Compound & Case & Theory & Remark & Result \\
\hline
reconstructed bare monoclinic HfO₂(001) with O then replaced by S at 0.9 per nm² & recoil ejection of HfS from the surface, collective outward surface-normal recoil of 21.61 eV on HfS with its co-shared ligands, 5 Hf-O and 2 S-Hf substrate bonds, Hf 0.88 Å below the highest atom, 1.06 nm² cell, 0 K, one trajectory, ejecta = kicked atoms and ligands that came along, less those that separated & r²SCAN molecular dynamics & - & departing fragment's kinetic energy normal to the surface at 118.75 fs 2.44 eV; departing fragment's kinetic energy normal to the surface at 155.43 fs 1.52 eV; departing fragment's kinetic energy normal to the surface at 198.06 fs 1.46 eV; departing fragment's kinetic energy normal to the surface at 242.65 fs 1.59 eV \\
Si(111), with one H on each top Si atom, then modified (added HF: 3.5 per nm²) & recoil ejection of F from the surface, kick along the outward normal to the F atom, which has 1 F-Si bond to the surface and lies 0.28 Å below the highest atom, 1.15 nm² cell at 0 K, one trajectory after a recoil of 4.66 eV, the departing fragment being the kicked atoms with any ligands that hung on them, less any that have broken away & r²SCAN molecular dynamics & may be off, as the trajectory didn't conserve energy well & departing fragment's kinetic energy normal to the surface at 435.51 fs 0.09 eV \\
Br-modified Al(110) (1.1 Br nm⁻² added to the bare surface) & recoil ejection of Br from the surface, kick along the outward normal to the Br atom, which has 1 Br-Al bond to the surface and is outermost, 0.90 nm² cell at 0 K, one trajectory after a recoil of 3.392 eV, the departing fragment being the kicked atoms with any ligands that hung on them, less any that have broken away & r²SCAN molecular dynamics & - & departing fragment's kinetic energy normal to the surface at 21.43 fs 2.62 eV; departing fragment's kinetic energy normal to the surface at 40.32 fs 1.83 eV; departing fragment's kinetic energy normal to the surface at 67.59 fs 0.93 eV; departing fragment's kinetic energy normal to the surface at 121.31 fs 0.24 eV; departing fragment's kinetic energy normal to the surface at 156.3 fs 0.97 eV; departing fragment's kinetic energy normal to the surface at 210.84 fs 0.04 eV \\
Si₀.₅Ge₀.₅ (100) (2×1) dimer-reconstructed surface, one H per dimer atom, with 13.1 extra O/nm² & recoil ejection of Si(OH)2 from the surface, 12.34 eV kick of the Si(OH)₂ group as a whole away from the surface along its normal, attached through 2 Si-O bonds, Si 1.80 Å below the topmost atom, 1.22 nm² cell at 0 K, one trajectory, fragment = kicked atoms with any co-departing ligands, minus dropped ones & r²SCAN molecular dynamics & - & departing fragment's kinetic energy normal to the surface at 8.46 fs 10.08 eV; departing fragment's kinetic energy normal to the surface at 19.42 fs 5.52 eV; departing fragment's kinetic energy normal to the surface at 34.04 fs 2.23 eV; departing fragment's kinetic energy normal to the surface at 57.27 fs 0.63 eV; departing fragment's kinetic energy normal to the surface at 102.44 fs 0.30 eV \\
initially bare Mo(110), then modified (added N: 3.6 per nm²) & recoil ejection of MoN from the surface, kick along the outward normal to the group MoN as a whole with ligands that it shared with its neighbours, which has 10 Mo-Mo and 2 N-Mo bonds to the surface and whose Mo lies 1.08 Å below the highest atom, 0.84 nm² cell at 0 K, one trajectory after a recoil of 10.93 eV, the departing fragment being the kicked atoms with any ligands that hung on them, less any that have broken away & r²SCAN molecular dynamics & - & departing fragment's kinetic energy normal to the surface at 134.97 fs 0.67 eV; departing fragment's kinetic energy normal to the surface at 199.18 fs 0.39 eV; departing fragment's kinetic energy normal to the surface at 232.86 fs 0.17 eV \\
reconstructed amorphous Si₃N₄ with NH₂ and NH, plus 3.4 HF per nm² & recoil ejection of Si from the surface, kick along the outward normal to the Si atom and not to its ligands, which has 3 Si-N and 1 Si-F bonds to the surface or its ligands and lies 2.02 Å below the highest atom, 1.16 nm² cell at 0 K, one trajectory after a recoil of 19.0 eV, the departing fragment being the kicked atoms with any ligands that hung on them, less any that have broken away & r²SCAN molecular dynamics & a learned potential made the glass & departing fragment's kinetic energy normal to the surface at 11.15 fs 5.88 eV; departing fragment's kinetic energy normal to the surface at 23.89 fs 4.44 eV; departing fragment's kinetic energy normal to the surface at 38 fs 3.52 eV; departing fragment's kinetic energy normal to the surface at 54.08 fs 2.73 eV; departing fragment's kinetic energy normal to the surface at 72.73 fs 2.15 eV; departing fragment's kinetic energy normal to the surface at 91.89 fs 1.87 eV \\